Ti substituting on the Si site at the (211) twin interface in C11b-type WSi2, Γ = 1/0.85 atoms/nm² / GGA-PBEsol (remark: not checked against measurements) / segregation energy from a substitutional site in bulk WSi2 (negative if bound) (most stable site) -2.31 eV